First-principles data

According to r2SCAN+U, YMoO3 in Pnma, #62 has a r2SCAN+U BTE phonon MFP at 50% thermal conductivity accumulation at 300 K of 2.4 nm and a 4-phonon to total scattering rate ratio τ_4ph⁻¹/τ_tot⁻¹ for heat-carrying modes (phonon BTE, r2SCAN+U, 300 K) of 26.3 %.

At the r2SCANh level, Cu2CoSiO5 in C2/m, #12 shows a cell volume per atom of 11.3 Å³ per atom.

According to DFT (r2SCAN), aluminum monotelluride (AlTe) in P-6m2, #187 has a r2SCAN-calculated ε_inf of 6.69.

At the r2SCAN+U level, Li3Ti2V3O10 in P1 shows a shear modulus of 64 GPa and a tensile modulus of 158 GPa.

According to DFT (r2SCAN), TiNb2C in Cmmm has a net magnetic moment μ of 0.00 μ_B/atom.

According to r2SCAN's bands fitted to HSE06's (with spin-orbit coupling), Cu2InAlSe4 in I-4, #82 has a SOC-included HSE06 gap of the input bands of 1.46 eV.

According to DFT (r2SCAN), the (10-1) surface of In2ZrSe3 in P21/m has a surface energy per unit area of 0.09 J/m².

According to DFT (r2SCAN), PrVO4 in I41/amd has a bulk modulus of 124 GPa.